DFT results

| formula | space group | case | experiment | theory | remark | E_vac − E_CBM [eV] |
|---|---|---|---|---|---|---|
| rhombohedral lanthanum aluminium oxide | R-3c, rhombohedral | (11-20) surface, 5.4 Å thick film | - | PBE0 | - | 1.31 |
| MgCdHg3S5 | Imm2 | (100) surface, 8.3 Å film | - | r²SCAN | - | 4.57 |
| Na3LiS4 | P-6m2, hexagonal | (11-20) surface, 4.3 Å thick film | - | PBE+D3(BJ) | - | 2.17 |
| BN | F-43m | (110) surface, 6.4 Å film | BN (cubic, F-43m): electron affinity = -0.3 eV | GGA-PBE | - | 4.29 |
| NaSnN | P6_3mc, hexagonal | (11-20) surface, 8.3 Å thick film | - | r2SCAN+D3(BJ) | - | 2.81 |
| AlGaSeS | - | ultrathin sheet | - | r²SCAN | doubtful | 3.45 |
| Cd5MgS5Se | P31m, trigonal | (10-10) surface, 6.2 Å thick film | - | r²SCAN | - | 3.73 |
| YPbPS | P4/mmm | (110) surface, 5.8 Å film | - | GGA-PBE | - | 2.88 |